Simulation summary

[PBEsol ΔSCF on r²SCAN+rVV10 geometries] fluorine-terminated (101) surface of α-cristobalite SiO₂ with 4.9 F atoms/nm², N atom (bonded to 2 C, and to Si of the surface) of intact adsorbed pyridine, at a coverage of 0.61/nm² (remark: not checked against measurements): core-level N 1s binding-energy shift (relative to N bonded to 2 C in gaseous pyridine) = 1.71 eV
[HSE06 ΔSCF on r²SCAN+rVV10 geometries] β-Si3N4(0001) with 6.0 NH2 and 6.0 NH per nm², N atom (bonded to 2 C and Al; accepting an H bond from N; one of 3 alike) of intact adsorbed Al(NMe2)3, coverage 0.67 per nm² (remark: not checked against measurements): N 1s XPS chemical shift from N bound to 2 C and one Al in gas-phase Al[N(CH3)2]3 = -2.23 eV
[r²SCAN ΔSCF on r²SCAN+rVV10 geometries] Ir(111) with one fcc-bound O atom per four top-layer Ir atoms (2×2 periodicity), N atom (bonded to 2 C and Zr; one of 2 alike) of intact adsorbed Zr(NMe2)4, at a coverage of 0.98/nm² (remark: not checked against measurements): N 1s core-electron binding energy shift ΔCEBE relative to N with 2 C and Zr as bonded neighbours in Zr(NMe2)4 vapour, after adding the work function of the surface without the adsorbate = 0.20 eV, initial-state part of the N 1s shift (relative to N bonded to 2 C and Zr in gaseous Zr(NMe2)4, after adding the adsorbate-free surface's work function) = 1.87 eV, final-state (screening) part of the N 1s shift (relative to N bonded to 2 C and Zr in gaseous Zr(NMe2)4, after adding the adsorbate-free surface's work function) = -1.67 eV
[r²SCAN ΔSCF on r²SCAN+rVV10 geometries] amorphous HfO₂ surface at a coverage of 6.7 OH per nm², N atom (bonded to 2 H and N; accepting an H bond from O, donating an H bond to O) of intact adsorbed N2H4, at a coverage of 0.84/nm² (remark: not checked against measurements; one small patch, and a learned potential made the glass): BE(N 1s) − BE(N 1s, N bonded to 2 H and N in N₂H₄ gas) = -0.53 eV, initial-state N 1s binding energy shift with respect to N bound to 2 H and another N in gaseous N₂H₄ = 1.22 eV, ΔBE_final-state(N 1s) vs. N bonded to 2 H and N in N₂H₄(g) = -1.75 eV
[r²SCAN ΔSCF] wurtzite GaN in P6₃mc, Nb_{Ga}, charge +2, atom: N with 1 Nb at 1.95 Å and 3 Ga at 2.03 Å, 1.9 Å from the defect (remark: such values missed their lab check): change in nitrogen 1s binding energy from its perfect-crystal value = 1.25 eV, N 1s initial-state CLS vs. defect-free bulk = 1.39 eV, final-state contribution to the N 1s core-level shift relative to the perfect crystal = -0.14 eV